amorphous Ga-Zn mixed oxide with a molar Ga-to-Zn ratio of 2:1, Ga atom (bonded to 5 O; to 4 O without the defect; 2.42 Å from the defect) at interstitial H (charge -1; as a hydroxyl; nearest metals Ga at 2.4 Å, Ga at 2.5 Å, Ga at 2.6 Å, Ga at 2.8 Å and Zn at 3.0 Å) by r2SCAN (remark: not checked against measurements; a learned potential made the glass; metals trap two of the electrons; includes a lasting rearrangement of the glass; without the cell's charged background, about 0.2 eV higher per unit of positive charge; with the core hole its sign may differ) → initial-state Ga 1s binding-energy shift (relative to its element's mean in the defect-free film) 0.10 eV, initial-state Ga 1s binding-energy shift (relative to the same atom without the defect) -0.59 eV
amorphous 3:2:1 indium-gallium-zinc oxide, Ga atom (bonded to 4 O; 3.53 Å from the defect) at an O vacancy (charge 0; the missing O was bonded to 2 In and 2 Ga; nearest metals Ga at 1.7 Å, Ga at 1.8 Å, In at 2.0 Å, In at 2.4 Å and In at 3.5 Å) by r2SCAN (remark: not checked against measurements; a learned potential made the glass; includes a lasting rearrangement of the glass; with the core hole its sign may differ) → initial-state Ga 1s binding-energy shift (relative to its element's mean in the defect-free film) 0.35 eV, initial-state Ga 1s binding-energy shift (relative to the same atom without the defect) 0.13 eV
amorphous Ga-Zn oxide (Ga:Zn = 5:1), Ga atom (bonded to 4 O; 3.92 Å from the defect) at an O vacancy with one H 3.9 Å away (charge +1; as H on metal; the missing O was bonded to 3 Ga; the metals nearest to the vacant site are Ga at 1.8 Å, Ga at 2.1 Å, Ga at 2.4 Å, Ga at 2.9 Å and Ga at 3.2 Å) by r2SCAN (remark: not checked against measurements; a learned potential made the glass; without the cell's charged background, about 0.2 eV higher per unit of positive charge; with the core hole its sign may differ) → initial-state Ga 1s binding-energy shift (relative to its element's mean in the defect-free film) 0.07 eV, initial-state Ga 1s binding-energy shift (relative to the same atom without the defect) 0.14 eV